Calculated properties

Formula; System; Functional; Remark; Result
GaN(0001) partially Cl-terminated, 3 Cl to every 4 top-layer Ga; one impact of a neutral 50 eV Ar atom, incident along the normal, on a line that passes 1.65 Å from Cl 1.8 Å above the top and 1.91 Å from Cl 1.8 Å above the top, slab at 0 K; r2SCAN molecular dynamics; "the total energy wasn't well conserved; one trajectory, not a mean"; "maximum E_recoil over all N atoms of the slab 5.47 eV; maximum E_recoil over all Ga atoms of the slab 26.79 eV; maximum E_recoil over all Cl atoms of the slab 5.09 eV"
rearranged a-Si3N4 + F + NH system; one impact of a neutral 50 eV Ar atom, incident at 75° from the normal, on a line that passes 0.80 Å from H 0.7 Å above the top and 1.53 Å from N at the top, slab at 0 K; r2SCAN molecular dynamics; "one trajectory, not a mean; a learned potential made the glass"; "maximum E_recoil over all N atoms of the slab 1.93 eV; maximum E_recoil over all F atoms of the slab 9.94 eV; maximum E_recoil over all H atoms of the slab 2.20 eV"